First-principles data

| compound | space group | case | theory | result |
|---|---|---|---|---|
| ordered ZnSe$_{0.125}$Te$_{0.875}$ | P3m1, trigonal | -3% biaxial strain in the (10-10) plane, other dimensions held | PET-OMAD-S (machine-learned potential) | lowest zone-center optical phonon frequency (negative if imaginary) 18.98 1/cm |
| ordered Mg$_{0.8}$Zn$_{0.2}$S$_{0.4}$Se$_{0.6}$ | Imm2, orthorhombic | +0.75% biaxial strain in the (001) plane | GGA-PBEsol | calculated band-gap energy 2.44 eV |